Compound  System  Functional  A_iso(¹³C) [MHz]  Anisotropic ¹³C HFC A_aniso (A∥ = A_iso + 2A_aniso) [MHz]  net unpaired spin inside the atomic Voronoi polyhedron [electrons]  s contribution to the site's PAW-sphere spin magnetisation [electrons]  p-projected spin magnetization within the atom's PAW sphere [electrons]
4H-carborundum  (Vac_Si + Vac_C) complex, 4H polytype, charge -1, spin 1/2, on the quasi-cubic site of C and the quasi-cubic site of Si, about Cs symmetry, nucleus: C with 4 Si at 1.88 to 1.90 Å, 2.93 Å from the atom with the most spin, mean of 2 alike  HSE06  14.6  4.34  0.038  0.003  0.022